Computed values

HSE predicts that CaCuF6 (R-3) has a density of states within about 0.4 eV of the Fermi energy of 0.320 states/eV per atom, a spin polarization near EF of 100 % and a largest local spin magnetic moment μ_spin of 0.876 μ_B.
optB88-vdW gives the NaBC(11-20) surface (P63/mmc) (5.6 Å film) an E_vac − E_CBM of 1.73 eV.
r2SCAN+SOC predicts that IrPt3Sb8 (R-3) has a density of states within about 0.4 eV of the Fermi energy of 0.366 states/eV per atom.
r²SCAN predicts that CoNiSi4 (Pmmn) has a density of states within about 0.4 eV of the Fermi energy of 0.177 states/eV per atom.
GGA-PBEsol predicts that a freestanding sheet of ZrOTe (P4/nmm) (1 layer) has an E_vac − E_VBM of 5.06 eV.
GGA-PBEsol predicts that a zirconium substitutional on molybdenum (Zr_Mo) in MoN (P3m1) (1 in 18) has a substitutional energy of -2.61 eV.
PET-OMat-S (machine-learned potential) gives TaCoAl2 (P4/mmm) a lowest zone-centre optic mode frequency (negative when imaginary) of 136.5 cm-1.
r²SCAN predicts that Cl substituting for C in Hf6CN (P-31c) (25% Cl) has a density of states within about 0.4 eV of the Fermi energy of 0.560 states/eV per atom.
rVV10 gives 6R-TaSe2 (R3m) a density of states within about 0.4 eV of the Fermi energy of 0.576 states/eV per atom.
DD-RSH-CAM predicts that Se substituting for O (next to 2 Ba and 4 Sr) in BaSr4O5 (C2/m) (4% Se) has a computed widest band gap in the vicinity of the Fermi level of 5.326 eV and a computed energy gap between occupied and unoccupied states of 5.326 eV.
GGA-PBEsol gives Ba5Se3STe (Imm2) a ΔHf of -1.98 eV atom⁻¹.
HSE predicts that a neutral vacant phosphorus site (Va_P) (next to 2 Al and 2 Ga) in Ga3Al4P7 (R3) (28-atom cell) has an average outward breathing displacement of the defect's nearest neighbours of -0.174 Å and a maximum host-atom displacement of 0.298 Å.
vdW-DF-C09 gives Rh4Sn3Sb (Pm) a density of states within about 0.4 eV of the Fermi energy of 0.436 states/eV per atom.
BLYP predicts that Y6NiSn2 (P-62m) has a density of states within about 0.4 eV of the Fermi energy of 1.242 states/eV per atom.
HSE gives the Ag3In(0001) surface (P63/mmc) (9.5 Å film) a work function φ of 4.39 eV.
rev-vdW-DF2 predicts that VMo4Si10 (I4/mmm) has a density of states within about 0.4 eV of the Fermi energy of 0.213 states/eV per atom.